PtAu in P63/mmc; HISS (remark: doubtful: it includes the strain energy of another functional's geometry); ΔE relative to the CuPt-type structure 13.65 meV/atom